K3AgCr2O8 (#164) / PBE+U / calculated band gap: 2.55 eV
ZnAg (#12) / PBEsol / density: 9.487 g/cm³ / mean distance to the nearest neighbour: 2.667 Å / lattice constant a: 9.602 Å / lattice constant b: 2.936 Å / lattice constant c: 4.568 Å / β of the conventional cell: 109.6 °
RuTi (#166) / PBEsol / resistivity times mean free path, ρλ (along c): 14.58 10⁻¹⁶ Ω m²
W3NbSe2Te6 (#6), two-dimensional structure, thickness of 2 layers / PBE+D3(BJ) (remark: doubtful) / work function: 4.38 eV
Ti2MoWC2N2 (#6) / PBEsol / density of states within about 0.4 eV of the Fermi level: 0.482 states/eV per atom / spin polarisation near the Fermi level: -0.72 % / largest spin moment on one atom: 0.199 μB
PtNi2 (#71), (001) face, 15.5 Å thin film / PBEsol / work function: 4.67 eV
MgCd3Zn4Se8 (#156) / HSE06@PBE / calculated band gap: 1.74 eV
Na2Ag2SeTe (P4mm), Br substituting for Se, 1 in 4 / r2SCAN / lattice constant a: 4.451 Å / lattice constant c: 7.573 Å / mean distance from the doped site to its 9 nearest neighbours: 3.341 Å / change in volume per atom: 5.952 %
CdZnO2 (R3m), (11-20) surface, 6.9 Å film / PBE+D3(BJ) / electron affinity: 4.87 eV
ordered Cd0.75Hg0.25S (#215) / PBE / calculated band gap: 0.76 eV
zinc-blende boron phosphide, (110) face, 11.2 Å thin film / PBEsol / ionization potential: 5.54 eV
Be5Zr (#191), neutral vacancy on the Zr sublattice, Zr-rich limit, 54-atom supercell / MACE-MPA-0 (machine-learned potential) / defect formation energy: 3.59 eV
Ge3SSeTe (#156), (11-20) face, 4.0 Å thin film / LDA / ionization potential: 5.06 eV
NaMnP (#129) / PBE / energy of formation: -0.46 eV per atom
ordered PtS0.75Se1.25 (#156), P replacing S (site 1 of 3), 1/9 substitution / r2SCAN+D3(BJ) / density of states within about 0.4 eV of the Fermi level: 0.142 states/eV per atom
TaW5N6 (#156) / AM05 / density of states within about 0.4 eV of the Fermi level: 0.676 states/eV per atom